formula	symmetry	theory	result
Sc3BN	P3m1, no. 156	anisotropic Eliashberg theory in PBEsol	superconducting transition temperature from anisotropic Eliashberg theory 3.2 K
TlIn3I2Br2	P2_1/m, no. 11	HSE06 hybrid DFT	calculated Eg 1.67 eV
NaAlI4	I-4, no. 82	r2SCAN+rVV10	pressure coefficient of the mean refractive index 105.85 10⁻³ per GPa; maximum acousto-optic figure of merit M2 for longitudinal waves 236 10⁻¹⁵ s³/kg; maximum Brillouin figure of merit n⁷p²/(ρv) 945.5 10⁻⁹ m² s/kg
RbK2As	Fm-3m, no. 225	r2SCAN+rVV10	magnetic moment 0.00 Bohr magnetons per atom